{"formula": "Au (100) on top of RbN3 (112)", "xc": "r²SCAN+rVV10 with HSE06 band edges", "remark": "this method failed a lab check: a barrier's change between two metals on one substrate", "electron Schottky barrier [eV]": 3.64, "hole Schottky barrier [eV]": 1.92}
{"formula": "InP (110) with a LaInO3 (001) overlayer", "xc": "r²SCAN+rVV10", "work of separation (WoS) [J/m2]": 1.38, "minimum interfacial distance [angstrom]": 2.12, "interface dipole potential step ΔV [eV]": -0.764}
{"formula": "Hf on AlGaSb2 (110)", "xc": "r²SCAN with HSE06 band edges", "remark": "this method failed a lab check: a barrier's change between two contacts on one III–V crystal; this method failed a lab check: a barrier's change between two nitrides or other such compounds on Si or Ge", "electron Schottky barrier [eV]": 0.351, "hole Schottky barrier [eV]": 0.497}
{"formula": "Cu3Au (111)/Ti-terminated Ti2SC (0001) interface", "xc": "r²SCAN+rVV10", "interfacial cleavage energy [J/m2]": 4.04, "adhesion energy W_ad (capped at twice the metal's surface energy) [J/m2]": 3.26, "Young's contact angle [deg]": 0, "interfacial distance [angstrom]": 2.30}
{"formula": "CaBi2", "sg": "Cmcm", "xc": "r²SCAN+rVV10", "formation energy from the elements [eV/atom]": -0.64}
{"formula": "GeH/InSe vdW heterojunction", "xc": "r²SCAN+rVV10", "interfacial binding energy (E_b) [meV/Å^2]": 7.88, "interlayer distance [angstrom]": 2.73, "potential step due to the interface dipole [eV]": -0.00149}
{"formula": "β-Al0.25In0.25Ga1.5O3/β-Ga2O3 heterostructure, strained to β-Al0.25In0.25Ga1.5O3 (010)", "xc": "a dielectric-dependent hybrid + spin-orbit coupling", "remark": "this method failed a lab check: barrier for holes", "valence band lineup (β-Al0.25In0.25Ga1.5O3 measured from β-Ga2O3) [eV]": 0.00445}
{"formula": "Fm-3m Au(100) on Pnma BaCO3(101), fit 2", "xc": "r²SCAN+rVV10", "remark": "this method failed a lab check: work of separation", "work of separation (WoS) [J/m2]": 0.497}
{"formula": "Pt (111) on top of Ba2TiO4 (001)", "xc": "r²SCAN+rVV10 with HSE06 band edges", "remark": "this method failed a lab check: a barrier's change between two metals on one substrate", "electron Schottky barrier [eV]": 3.92, "hole Schottky barrier [eV]": 1.85}
{"formula": "MoSe2 (0001) with a Mg2Sn (111) overlayer", "xc": "r²SCAN+rVV10", "work of separation (WoS) [J/m2]": 0.419, "minimum interfacial distance [angstrom]": 2.79, "interface dipole potential step ΔV [eV]": -0.719}
{"formula": "Hg0.1875Zn0.8125S0.25Se0.75/ZnSe heterostructure, strained to GaAs (001)", "xc": "HSE06 + spin-orbit coupling", "conduction band lineup (ZnSe measured from Hg0.1875Zn0.8125S0.25Se0.75) [eV]": 0.449, "valence band lineup (Hg0.1875Zn0.8125S0.25Se0.75 measured from ZnSe) [eV]": 0.0411, "theoretical bandgap of Hg0.1875Zn0.8125S0.25Se0.75 [eV]": 1.83, "theoretical bandgap of ZnSe [eV]": 2.32}
{"formula": "Ba2ZrO4 (001) on an AlAs (110) substrate", "xc": "r²SCAN+rVV10 with HSE06 band edges", "valence band lineup (Ba2ZrO4 measured from AlAs) [eV]": -1.44, "conduction band lineup (Ba2ZrO4 measured from AlAs) [eV]": 1.19}
{"formula": "Fm-3m NdTe(100) on Fd-3m Y2Ti2O7(100)", "xc": "r²SCAN+rVV10", "minimum interfacial distance [angstrom]": 2.18, "interface dipole potential step ΔV [eV]": -1.73}
{"formula": "ZnSe/In0.6875Ga0.3125P heterostructure, strained to Ge0.875Sn0.125 (110)", "xc": "HSE06 + spin-orbit coupling", "remark": "this method failed a lab check: barrier for electrons", "conduction band lineup (In0.6875Ga0.3125P measured from ZnSe) [eV]": -0.0837}
{"formula": "Hg0.3125Mg0.6875Te/CdTe heterostructure, strained to CdTe (001)", "xc": "HSE06 + spin-orbit coupling", "conduction band lineup (CdTe measured from Hg0.3125Mg0.6875Te) [eV]": -0.0834, "valence band lineup (Hg0.3125Mg0.6875Te measured from CdTe) [eV]": -0.219, "theoretical bandgap of Hg0.3125Mg0.6875Te [eV]": 1.57, "theoretical bandgap of CdTe [eV]": 1.27}
{"formula": "SrPt2Al2", "sg": "I4/mmm, No. 139", "case": "(105) face", "xc": "r2SCAN", "surface energy σ [J/m2]": 1.14}
{"formula": "RhSi (111) with a Zr3O (0001) overlayer", "xc": "r²SCAN+rVV10", "work of separation (WoS) [J/m2]": 4.87, "minimum interfacial distance [angstrom]": 2.68, "contact potential across the interface [eV]": -0.193}
{"formula": "Pt (111) on top of tetragonal HfO2 (001), fit 3", "xc": "r²SCAN+rVV10 with HSE06 band edges", "remark": "this method failed a lab check: a barrier's change between two metals on one substrate", "electron Schottky barrier [eV]": 2.44, "hole Schottky barrier [eV]": 3.86, "lab value": "Pt on HfO2: Schottky barrier for electrons = 3.3 eV (film, from band gap minus valence band offset, XPS), Schottky barrier for holes = 2.8 eV (film, valence band top relative to Pt Fermi level, XPS)"}
{"formula": "Ca4P2O (001) on an YNiBi (110) substrate, fit 2", "xc": "r²SCAN+rVV10 with HSE06 band edges", "valence band lineup (Ca4P2O measured from YNiBi) [eV]": -1.09, "conduction band lineup (Ca4P2O measured from YNiBi) [eV]": 0.730}
{"formula": "In0.1875Al0.125Ga0.6875As/Al0.0625Ga0.9375As0.8125P0.1875 heterostructure, strained to GaAs (001)", "xc": "HSE06 + spin-orbit coupling", "conduction band lineup (Al0.0625Ga0.9375As0.8125P0.1875 measured from In0.1875Al0.125Ga0.6875As) [eV]": 0.189, "valence band lineup (In0.1875Al0.125Ga0.6875As measured from Al0.0625Ga0.9375As0.8125P0.1875) [eV]": 0.106, "theoretical bandgap of In0.1875Al0.125Ga0.6875As [eV]": 1.23, "theoretical bandgap of Al0.0625Ga0.9375As0.8125P0.1875 [eV]": 1.52}
{"formula": "HfSi (210) with a HfB2 (11-20) overlayer", "xc": "r²SCAN+rVV10", "work of separation (WoS) [J/m2]": 3.50, "minimum interfacial distance [angstrom]": 2.04, "contact potential across the interface [eV]": 0.0494}
{"formula": "Si0.125Ge0.875/In0.1875Al0.625Ga0.1875As heterostructure, strained to Ge (110)", "xc": "HSE06 + spin-orbit coupling", "valence band lineup (Si0.125Ge0.875 measured from In0.1875Al0.625Ga0.1875As) [eV]": 0.760, "theoretical bandgap of Si0.125Ge0.875 [eV]": 0.767, "theoretical bandgap of In0.1875Al0.625Ga0.1875As [eV]": 1.74}
{"formula": "WSTe/phosphorene vdW heterojunction", "xc": "r²SCAN+rVV10 with HSE06 band edges", "remark": "this method failed a lab check: barrier for holes", "valence band lineup (phosphorene measured from WSTe) [eV]": -0.689}
{"formula": "AgScO2 (0001) on a RuAs2 (001) substrate, fit 2", "xc": "r²SCAN+rVV10 with HSE06 band edges", "valence band lineup (AgScO2 measured from RuAs2) [eV]": -0.529, "conduction band lineup (AgScO2 measured from RuAs2) [eV]": 2.00}